Calculated properties

Task: estimate the DFT (r2SCAN) result for Vac(N)–B(Ga) in wurtzite GaN in P6_3mc (in its lowest form at each charge) (remark: not checked against measurements).
Answer: P_min (q = +3, EF at VBM), lowest principal value of the elastic dipole tensor Pij (P > 0 for expansion) -8.5 eV, elastic dipole tensor, middle principal component, q = +3, EF at VBM, positive if the defect expands the lattice 1.7 eV and highest elastic dipole principal value for the defect with charge +3, Fermi level at the top of the valence band (expansion positive) 11.2 eV

Q: What does r2SCAN-D4//ωB97X-D3(BJ) give for the gas-phase dissociative electron attachment e⁻ + ReO(NH2) → Re(NH2) + O⁻ (remark: not checked against measurements)?
A: The thermochemical onset at 0 K is 5.75 eV.

Task: estimate the rev-vdW-DF2//r2SCAN+rVV10 result for tetrakis(dimethylamido)hafnium adsorbed on a full inhibitor layer of butylphosphonic acid (bound by BuPO3H2 + OH* → PC4H10O3* + H2O; 3.3 per nm²) on a-HfO2 slab with 6.7 surface OH per nm² (1.19 nm² cell) (remark: not checked against measurements; one patch of a glass that a learned potential made).
Answer: molecular adsorption energy (negative if bound) -0.69 eV

Q: What does rev-vdW-DF2 give for the elementary step CH2C(O)CC(C)O* + * → CH2C(C)O* + CCO* on Mo(110) (remark: not checked against measurements)?
A: The reaction energy with each species adsorbed separately is -0.40 eV.

Q: What does LAK on r2SCAN geometries give for an O atom (bonded to 2 In and 2 Zn at 1.95 to 2.24 Å) in a-InGaZnO (In:Ga:Zn = 5:1:6) (defect-free, quenched sample 2) (remark: such values missed their lab check; a learned potential made the glass)?
A: The ¹⁷O quadrupolar coupling constant C_Q is -2.25 MHz.

Task: estimate the r2SCAN+rVV10 result for a Cl atom (bonded to Hf; accepting an H bond from O; one of 4 alike) of intact adsorbed HfCl4 on hydroxyl-terminated α-Al2O3(0001) at a bridging OH coverage of 15.3 nm⁻² (coverage 0.73 per nm²).
Answer: d_Cl-Hf 2.43 Å, acceptor···H separation in the H bond accepted from O–H 2.23 Å and vertical offset Δz from the highest non-H atom of the pre-adsorption surface 2.7 Å

Task: estimate the HSE06 (partly with r2SCAN force constants) + T-matrix and Boltzmann transport result for Sb(Zn) in GaInZnO4 in R3m (ordered model, charge +3, no free-carrier scattering, 1e20 defects/cm³) (remark: the same calculation in r2SCAN missed its lab check on dopants that give free carriers; the defect's scattering is probably a little low; the real, disordered material conducts heat much less well).
Answer: mean defect-induced phonon scattering rate at 0.5 THz 0.086 ns⁻¹, mean defect-induced phonon scattering rate at 1 THz 1.5 ns⁻¹, mean defect-induced phonon scattering rate at 1.5 THz 11 ns⁻¹, mean defect-induced phonon scattering rate at 2 THz 73 ns⁻¹, mean defect-induced phonon scattering rate at 3 THz 85 ns⁻¹ and mean defect-induced phonon scattering rate at 4 THz 110 ns⁻¹

Q: What does rev-vdW-DF2 give for atomic Si adsorbed on Ni/Si-terminated NiSi(111)?
A: The shortest Si_ads–Si_surf distance is 2.36 Å and the shortest Si–Ni bond length between adsorbate and surface is 2.54 Å.